Computed values

formula, space group, system, method, remark, result, measured
Ti3TaIn2, "P4/mmm, no. 123", -, MACE-MPA-0 (machine-learned potential), -, lowest zone-centre optic mode frequency (negative when imaginary) 80.69 cm^-1, -
BaRh2Sn, "R-3m, no. 166", "ε = +1.5% along [0001], all other strain components zero", HSE, without LO-TO splitting, highest phonon wavenumber at q = 0 (without LO–TO splitting) 207 cm^-1, -
HfTiZr6Pd4, "I4mm, no. 107", -, r2SCAN+SOC, -, heat of formation -0.5 eV per atom, -
anhydrite (CaSO4), Cmcm, +1.6% uniaxial strain along [100], PET-OMat-S (machine-learned potential), -, "κ_l,avg (300 K) 4.116 W/m·K; orientation-averaged phonon thermal conductivity at 300 K for isotopically pure material 4.148 W/m·K", "CaSO4 (anhydrite, Cmcm): thermal conductivity = 5.61 W/(m K) (polycrystal, 293 K, natural aggregate, density 2.91 g/cm3, mean of 3)"
MgZn3Sn4As8, "P1, no. 1", -, HSE, -, computed band-gap energy 0.8 eV, -
Cd2Ge2P3Sb, C2, -, HSE, -, computed direct band gap 1.053 eV, -
RbNaAuBi, Ama2, -, GGA-PBEsol, -, heat of formation -0.3 eV per atom, -
GePb3C3Sn, "R3m, no. 160", -, r²SCAN, -, heat of formation 1.1 eV per atom, -
K2Sn2Se5S, "P1, no. 1", -, r²SCAN, -, static dielectric constant κ 11, -
Cu2InGaSe3S, "P1, no. 1", -, SevenNet-0 (machine-learned potential), -, modulus of rigidity (Hill average) 17.80 GPa; modulus of elasticity (Hill average) 48.21 GPa; Poisson's ratio (Voigt–Reuss–Hill average) 0.354; longitudinal sound speed in the polycrystalline material 3.879 km s⁻¹; polycrystalline transverse sound velocity 1.843 km s⁻¹; Debye characteristic temperature from elastic data 217.1 K, -
CoAuNi, "I4mm, no. 107", -, HSE, doubtful: the cell isn't fully relaxed, density of states within about 0.2 eV of the Fermi energy 0.428 states/eV per atom; spin polarization near the Fermi level -55.49 %; maximum site-projected spin moment 2.341 μ_B, -
WZrO4, "Imm2, no. 44", in the WMoO4 lattice, WC, -, density of states within about 0.2 eV of the Fermi energy 0.263 states/eV per atom, -